The (11-20) face of MgCuP (P6₃mc, No. 186) (11.8 Å slab) was studied in PBEsol (remark: doubtful: the cells may differ in a second way, such as a distortion that only some of them made, so their differences needn't come from the stated change), where its surface energy equals 0.95 J/m^2.

A neutral Vac(V) center (site 1 of 4) in V₆WGe (Amm2, No. 38) (32 atoms/cell) was studied in HISS, where its DOS within ~0.4 eV of E_F equals 0.545 states/eV per atom.

YScS₃ (Cmcm, No. 63) was studied in r2SCAN, where its CBM effective mass equals 0.60 m_0.

A neutral F vacancy (next to 3 Li and 1 Mn) in Li2MnF5 (C2/c) (32-atom cell) was studied in PBEsol (remark: doubtful: the moment doesn't fit the electron count, so bands are partly filled on this k-mesh), where its total spin moment m_s of the cell equals 0.788 μ_B and its maximum local spin moment equals 4.008 μ_B.

Within r2SCAN, the (001) surface of GeTe2 (C2/c) (20.1 Å film) is found to have an ionization energy of 5.48 eV.

As substituting for Al in RuAl2 (I4/mmm) (1 in 18) was studied in r²SCAN+rVV10, where its total spin moment m_s of the cell equals 1.998 μ_B and its maximum local spin moment equals 0.243 μ_B.

Within r2SCAN, the (110) face of Pt₅Cu₄ (I4/mmm, No. 139) (11.4 Å slab) is found to have a mean nearest-neighbour (NN) spacing of 2.641 Å, a distance between the top and bottom atomic planes of the slab of 9.438 Å and a smallest interatomic separation of 2.629 Å.

Within HSE06, a neutral Ga(P) center (site 2 of 2) in Ga₄P₃Sb (I-42m, No. 121) (32 atoms/cell) is found to have a calculated maximum bandgap in the neighbourhood of the Fermi energy of 0.333 eV and a calculated E_gap (HOMO-LUMO) of 0.000 eV.

An Ir(Ge) center in wurtzite-derived MgGeN₂ (on 1 of 8 sublattice sites) was studied in MACE-MPA-0 (machine-learned potential), where its energy of substitution equals 4.37 eV.

Within r²SCAN+SOC, HfNb₂Ga₂ (P4/mbm, No. 127) is found to have a DOS within ~0.2 eV of E_F of 0.609 states/eV per atom.

A neutral Ge-on-Sn antisite (site 2 of 4) in Sn4Ge3Si5 (Pmm2) (24-atom cell) was studied in HSE06, where its DOS within ~0.4 eV of E_F equals 0.033 states/eV per atom.

Sn substituting for Al in Ti5Al2C3 (R-3m) (1 in 8) was studied in r2SCAN, where its DOS within ~0.4 eV of E_F equals 0.315 states/eV per atom.